Calculated properties

At the DFT-LDA level, Bi incorporated on the Sn sublattice in ordered Sn0.5Ge0.5BrI (space group P2/m, #10) (1 in 4) (remark: doubtful: it includes the strain energy of another functional's geometry) shows a ΔE_sub of 1.18 eV.
At the r2SCAN meta-GGA level, a (11-20)-oriented surface of Ti4C3N (space group R-3m, #166) (4.5 Å film) shows a workfunction of 3.90 eV.
According to DFT (PBEsol), LaBr2Cl (space group Pm, #6) has a VRH shear modulus G of 17.06 GPa, an E_VRH of 43.60 GPa, a highest phonon frequency at q = 0 for the cell used in the calculation of 212.6 1/cm, an E_mix (ref. LaCl3 and LaBr3, both P63/m) of 4.435 meV atom⁻¹, a VRH Poisson's ratio of 0.278 and a vL (polycrystal) of 3.386 km/s.
According to rev-vdW-DF2, a two-dimensional structure of MgPb3O4 (space group I4mm, #107) (2 layers) (remark: doubtful) has an electron affinity (EA) of 2.23 eV.
According to DFT (PBE), Ga6PNAs4 (space group Cm) has an E_form of -0.24 eV per atom.
According to HSE06@PBE, a (001)-oriented surface of PbGeO3 (space group C2/m, #12) (13.4 Å film) has an electron affinity (EA) of 3.96 eV.
According to DFT-LDA, Ge incorporated on the Al sublattice (site 2 of 2) in In4Al2N5P (space group Cm, #8) (1 in 4) has a density of states within about 0.4 eV of the Fermi energy of 0.101 states/eV per atom.
At the HSE06@PBE level, a (110)-oriented surface of LuNbO4 (space group I4_1/amd, #141) (7.6 Å film) shows a calculated electronic band gap of 5.62 eV.
According to DFT (PBEsol), a (001)-oriented surface of Au3Ag2 (space group Immm, #71) (7.2 Å film) has a workfunction of 4.40 eV.
According to DFT (PBE), a neutral Ge vacancy (site 5 of 6) in Ge5Si (space group R3) (24-atom cell) has an average outward displacement of the defect's nearest neighbors of -0.328 Å and a maximum host-atom displacement of 0.583 Å.
At the DFT (PBEsol) level, a neutral Ga interstitial in wurtzite GaN (space group P63mc) (36-atom cell) shows a cell spin magnetic moment of 0.926 μB and a largest local magnetic moment (spin contribution) of 0.049 μB.
According to mBJ, Ga incorporated on the Si sublattice (site 1 of 2) in ordered Mg0.5Zn0.5SiAs2 (space group I-4, #82) (12.5% Ga) has a calculated width of the largest electronic gap close to EF of 1.895 eV and a calculated electronic gap between occupied and empty levels of 0.000 eV.
At the DFT (PBEsol) level, CoNiCu (space group P3m1, #156) shows a density of states within about 0.4 eV of the Fermi energy of 1.027 states/eV per atom, a spin polarization around the Fermi energy of -64.80 % and a largest local magnetic moment (spin contribution) of 1.686 μB.
According to r2SCAN+rVV10, HfZrCrN3 (space group P3m1, #156) has a density of states within about 0.4 eV of the Fermi energy of 0.264 states/eV per atom and a largest local magnetic moment (spin contribution) of 2.122 μB.
According to DFT (PBE), Mn3Cu3Sn2 (space group Amm2, #38) has a lattice parameter a of 4.353 Å, a lattice parameter b of 5.583 Å, a lattice constant c of 9.717 Å, a mass density of 8.338 g/cm^3, an average nearest-neighbor distance ⟨dNN⟩ of 2.634 Å and an average nearest-neighbor distance around Cu (CN = 12) of 2.748 Å.
According to r2SCAN meta-GGA, a (10-10)-oriented surface of 2H-InAs (15.1 Å film) (remark: doubtful: it includes the strain energy of another functional's geometry) has a γ_surf of 0.50 J m-2. Measurements on InAs (F-43m) find a surface energy of 0.43 J/m² (single crystal, (110) face, indentation).
At the PET-MAD-S 1.6 (machine-learned potential) level, Cd5S2SeTe2 (space group R3m) (remark: without LO-TO splitting) shows a maximum zone-center phonon frequency (no LO-TO splitting) of 279 1/cm.
At the r2SCAN meta-GGA level, ordered InTe0.25Se0.5S0.25 (space group Cm, #8) (remark: doubtful: it includes the strain energy of another functional's geometry) shows an E_form of -0.61 eV per atom.
At the DFT (PBE) level, a (010)-oriented surface of ordered Hf0.5Zr0.5O2 (space group Pmmn, #59) (3.6 Å film) (remark: doubtful: it includes the strain energy of another functional's geometry) shows a γ_surf of 0.88 J m-2.
At the PBE+D3(BJ) level, WSSe (space group R3m, #160) shows a volume per atom of 18.6 Å³/atom.
According to DFT (PBE), ordered Hf0.5Ti0.5O2 (space group I-4m2, #119) has an average high-frequency dielectric constant of 5.388.
At the DFT-LDA level, a (100)-oriented surface of VMoCo2Si2 (space group Pmn2_1, #31) (3.5 Å film) (remark: doubtful: it includes the strain energy of another functional's geometry) shows a γ_surf of 3.13 J m-2.
According to HSE06@PBE, a (001)-oriented surface of rutile-type SiO2 (4.0 Å film) has a valence band maximum below the vacuum level of 8.30 eV. Experiment gives SiO2 (amorphous) an ionisation energy of 9.4 eV.
At the DFT (PBEsol) level, a (010)-oriented surface of VMo2GeSi5 (space group Cm, #8) (9.0 Å film) shows a workfunction of 4.26 eV.